We ran r²SCAN+rVV10 on C22H12S4 in P-1 (3 GPa) (remark: doubtful) and found that its hole mass (harmonic mean over directions) is 3.440 m_e. We ran rev-vdW-DF2 on SrPbBi4O8 in Cm (remark: doubtful) and found that its hole mass (harmonic mean over directions) is 3.403 m_e. When Al2Ga2NP3 in Cm ((100)-plane biaxial strain: +1%) is calculated with PBEsol, the hole mass (harmonic mean over directions) is 0.261 m_e, the energy relative to the unstrained cell is 2.441 meV/atom and the mean in-plane stress, positive in tension is 2.214 GPa. When C8H14O4 in P1 (+1% biaxial strain in the (010) plane) is calculated with rVV10 (remark: doubtful), the hole mass (harmonic mean over directions) is 4.612 m_e. When AsS2 in C2/m (-1% uniaxial strain along [010]) is calculated with optPBE-vdW, the hole mass (harmonic mean over directions) is 0.446 m_e, the energy relative to the unstrained cell is 0.555 meV/atom and the uniaxial stress, positive in tension is -0.706 GPa. When Cu2K2S4Th in C2/m is calculated with PBEsol (remark: doubtful), the hole mass (harmonic mean over directions) is 0.856 m_e. When S4Se2TiZr2 in P3m1 is calculated with r²SCAN+D3(BJ) (remark: doubtful: the gap is so narrow that the bands may be inverted), the hole mass (harmonic mean over directions) is 0.324 m_e. When MgO4Sn3 in P4mm is calculated with rev-vdW-DF2, the hole mass (harmonic mean over directions) is 0.937 m_e. When HfK2Li2S4 in C2/m ([010]–[001] shear strain: +3.38%) is calculated with r²SCAN+rVV10+SOC (remark: doubtful), the hole mass (harmonic mean over directions) is 0.758 m_e. When F4Si in C2/c is calculated with PBEsol+D3(BJ) (remark: doubtful), the hole mass (harmonic mean over directions) is 6.745 m_e. When Pb4CaTe5 in R-3m is calculated with TM, the hole mass (harmonic mean over directions) is 0.173 m_e. We ran r²SCAN+rVV10 on InSe3Y in R3m and found that its hole mass (harmonic mean over directions) is 0.550 m_e.